DFT results

According to PBEsol on HSE06 geometries, a nearest-neighbor La_Hf–Nb_Hf pair in monoclinic hafnium oxide (charge +1, spin 1/2, about C1 symmetry, nucleus: Hf with 7 O at 2.00 to 2.42 Å, 2.2 Å from the atom with the most spin) has a ∫(ρ↑ − ρ↓) dV over the atom's Voronoi cell of -0.009 electrons.
According to r²SCAN on HSE06 geometries, Os_Zr in monoclinic zirconia (charge +3, spin 1/2, about C1 symmetry, nucleus: Os with 7 O at 1.82 to 2.20 Å, part of the defect and with the most spin) has a ∫(ρ↑ − ρ↓) dV over the atom's Voronoi cell of 0.620 electrons.
At the r²SCAN on HSE06 geometries level, interstitial Ta in 4H-SiC (space group P63mc) (4H polytype, charge +2, spin 1/2, about Cs symmetry, nucleus: Si with 4 C at 1.84 to 2.01 Å and 1 Ta at 2.51 Å, 2.51 Å from the atom with the most spin, mean of 2 alike) shows a ∫(ρ↑ − ρ↓) dV over the atom's Voronoi cell of 0.035 electrons.
According to r²SCAN on HSE06 geometries, a nearest-neighbor Pt_Si–Sn_Si pair in silicon (Si) (charge +1, spin 1/2, about Cs symmetry, nucleus: Si with 4 Si at 2.34 to 2.36 Å, 6.14 Å from the atom with the most spin, mean of 2 alike) has a ∫(ρ↑ − ρ↓) dV over the atom's Voronoi cell of 0.038 electrons.
At the DD-PBE0 on HSE06 geometries level, F on O's site next to Si on Hf's site in HfZrO4 (space group Pc) (polar orthorhombic phase, Hf and Zr in alternate (001) planes, charge 0, spin 1/2, on the O site with 2 Hf and 1 Zr at a mean 2.11 Å, about C1 symmetry, nucleus: Hf with 7 O at 2.03 to 2.26 Å, 3.39 Å from the atom with the most spin) (remark: this charge is never the stable one) shows a ∫(ρ↑ − ρ↓) dV over the atom's Voronoi cell of 0.009 electrons.